First-principles data

DFT-HSE06 predicts that the (Ge$_{Al}$ + N$_{i}$) complex in wurtzite AlN (space group P6$_{3}$mc, hexagonal) (charge +1, spin 1/2, about Cs symmetry, nucleus: Al with 5 N at 1.91 to 2.22 Å, 3.22 Å from the atom with the most spin) (remark: the isotropic part lacks core polarization) has a principal ²⁷Al hyperfine value (smallest in size) of -5.02 MHz, a principal ²⁷Al hyperfine value (middle in size) of -5.74 MHz and a principal ²⁷Al hyperfine value (largest in size) of -6.32 MHz.